Computed values

Tricarbonyl(1,3-cyclohexadiene)ruthenium adsorbed on a full inhibitor layer of (dimethylamino)trimethylsilane (bound by SiMe3(NMe2) + H* → SiC3H9* + C2H7N; 2.8 per nm²) on amorphous SiO2 with 4.1 OH/nm² (1.45 nm² surface unit cell) was studied in transition-state theory on optB88-vdW//r2SCAN+rVV10 (remark: not checked against measurements; one patch of a glass that a learned potential made; the slab has a lower form; with estimated vibrations), where its common logarithm of k_des in s⁻¹ for the molecularly adsorbed species leaving intact at 150 °C equals 10.4, its common logarithm of k_des in s⁻¹ for the molecularly adsorbed species leaving intact at 250 °C equals 11.9 and its common logarithm of k_des in s⁻¹ for the molecularly adsorbed species leaving intact at 350 °C equals 12.9. a 0°-aligned WSe2 homobilayer with a lateral offset midway between those of AbA BcB and AbA CaC stacking (site letters run upward through the stack, cations lowercase and anions uppercase) was studied in r2SCAN+rVV10 (remark: not checked against measurements), where its ΔE relative to AbA BcB stacking equals 14.36 meV per unit cell and its perpendicular distance between facing atomic planes of neighbouring layers equals 3.390 Å. a single N atom on clean rutile-phase TiO2(110) (coverage 0.87 per nm², reacted: NO (with O from the surface, on Ti)) was studied in rev-vdW-DF2//r2SCAN+rVV10 (remark: not checked against measurements; depends on the slab's thickness; other products may be lower), where its reactive adsorption energy from the gas (negative if exothermic) equals -1.82 eV. Within vdW-DF2, the enol form of acetylacetone adsorbed on the clean RuO2(110) surface (coverage 0.85 × 10¹⁴ cm⁻², molecular state) (remark: the same calculation in r2SCAN+rVV10 missed its lab check; at best metastable, as a reacted form is lower in r2SCAN+rVV10) is found to have an E_ads (negative for stable adsorption) of -1.21 eV. Within r2SCAN on r2SCAN+rVV10 geometries, a surface Si atom (bonded to 2 Ni and 2 Si, and to O of the adsorbate; 0.4 Å above the adsorbate-free surface's top heavy atom) beside intact adsorbed NO on clean NiSi(010) surface (indexed in Pnma with b as the shortest axis) (surface coverage 0.89 nm⁻²) (remark: the thin slab distorts; the surface is metastable, as it has a lower form; at best metastable, as a reacted form is lower) is found to have a Bader atomic charge q(Si) in the electronic ground state of 1.08 e and a q_Bader(Si) with the core hole (hole charge included) of 0.31 e. Within r2SCAN+rVV10, a Cl atom (bonded to Mo, and to Zn of the surface) of intact adsorbed MoO2Cl2 on pristine am-InGaZnO4 surface (surface coverage 0.86 nm⁻²) (remark: one small patch, and a learned potential made the glass; partly dissociated, with a bond stretched by over 18%; at best metastable, as a reacted form is lower) is found to have a Cl-Mo bond distance of 2.44 Å, a chlorine–zinc bond distance to the surface of 2.34 Å and a vertical offset Δz from the highest non-H atom of the pre-adsorption surface of 0.6 Å. Within rev-vdW-DF2, Ru(CH2CHCH2)2(cod) adsorbed on Ru(0001) (cod: 1,5-cyclooctadiene) is found to have a ΔE_ZPE upon adsorption of -0.12 eV, a net QTAIM charge on the adsorbate of -0.08 e, a Δφ on adsorption at 1.59 nm² per adsorbate of -1.18 eV and a maximum harmonic vibrational wavenumber of the adsorbate of 3109 1/cm. a free-standing (001) film of 3 cation layers cut from polar orthorhombic (Pca21) ZrO2 (polar axis c, 1×2 cell, with 1 × (O²⁻ added on the positive face and O²⁻ taken off on the negative face) per 53 Å² cell) was studied in r2SCAN+rVV10 (remark: not checked against measurements; it may have no barrier to the lower form; only metastable), where its average M–O_2c bond length on the positive polar face equals 1.98 Å, its mean QTAIM charge of O with 2 nearest-neighbour cations at the polarisation's positive face equals -1.24 e, its average M–O_4c bond length on the positive polar face equals 2.23 Å and its mean QTAIM charge of O with 4 nearest-neighbour cations at the polarisation's positive face equals -1.36 e.